Calculated properties

| Crystal | Space group | System | Functional | Remark | Result | measured |
|---|---|---|---|---|---|---|
| C$_{12}$H$_{12}$Br$_2$Cl$_2$CuN$_2$ | P$\bar{1}$ | - | rVV10 | - | net magnetization 0.03 μB per atom | - |
| Ta$_3$Ir$_2$PdGaAlIn | Pm | +1.5% [001] uniaxial strain | r2SCAN meta-GGA | - | volume 16.3 Å³ per atom | - |
| cotunnite hafnium(IV) oxide | - | biaxial ε$_∥$ = +3%, (001) plane | mTASK | doubtful | direction-averaged hole mass m$_h$ (harmonic mean) 0.971 m₀ | - |
| Y$_3$Mn$_2$In$_3$ | P$\bar{6}$2m | - | DFT (PBEsol) | - | mass density 6.578 g/cm^3; mean nearest-neighbour distance 2.870 Å; ⟨d⟩ from the Mn site to its 9 NNs 2.914 Å | - |
| Ti6SnBi2 | P-62m | - | r2SCAN meta-GGA | - | bulk modulus B 109 GPa | - |
| CdHg$_4$Se$_5$ | I$\bar{4}$ | biaxial ε$_∥$ = -3%, (001) plane | N12 | - | energy relative to the unstrained structure 7.310 meV/atom; average in-plane stress (σ$_{xx}$ + σ$_{yy}$)/2 (tensile > 0) -1.312 GPa | - |
| ZrTiCo$_2$ | Fm$\bar{3}$m | biaxial ε$_∥$ = -1.6%, (111) plane | PET-OMat-S (machine-learned potential) | - | energy relative to the unstrained structure 4.341 meV/atom; average in-plane stress (σ$_{xx}$ + σ$_{yy}$)/2 (tensile > 0) -2.803 GPa | - |
| Mg$_4$LaAl$_3$ | P4/mmm | - | DFT (PBEsol) | - | volume 23.6 Å³ per atom | - |
| TlCuO$_2$ | P6$_3$/mmc | biaxial ε$_∥$ = +1.5%, (0001) plane | r2SCAN meta-GGA | - | out-of-plane strain ε$_⊥$ for the (0001) orientation -1.065 % | - |
| Cu$_3$NbS$_3$Se | R3m | - | LAK | doubtful: it includes the strain energy of another functional's geometry | ΔH$_f$ -0.78 eV per atom | - |
| CH3SiNO | Pnma | at 6 GPa | r2SCAN+D3(BJ) | without LO-TO splitting | top zone-centre optical mode 2394 cm^-1 | - |
| zincblende cadmium monosulfide | F$\bar{4}$3m | +2% [110] uniaxial strain | DFT-LDA | - | calculated VBM–CBM gap 0.88 eV | unstrained CdS (sphalerite, F-43m): band gap = 2.4 eV |